{"formula": "InN (indium nitride)", "case": "As dopant on a N site, neutral defects, 1 × 10²⁰ cm⁻³, directionally averaged", "xc": "HSE06 (partly with r2SCAN force constants) + T-matrix and Boltzmann transport", "remark": "the same calculation in r2SCAN missed its lab check", "reduction in lattice thermal conductivity at room temperature [%]": 52, "thermal resistivity increment ΔW (300 K) [m K/kW]": 8.3}
{"formula": "β-gallium oxide", "sg": "C2/m", "case": "Gd dopant on a Ga site, octahedral Ga site, neutral charge state, defect concentration 1 × 10²⁰ cm⁻³, directionally averaged", "xc": "HSE06 (partly with r2SCAN force constants) + T-matrix and Boltzmann transport", "remark": "the same calculation in r2SCAN missed its lab check; probably a little high, from the phonon mesh", "reduction in lattice thermal conductivity at room temperature [%]": 25, "thermal resistivity increment ΔW (300 K) [m K/kW]": 20}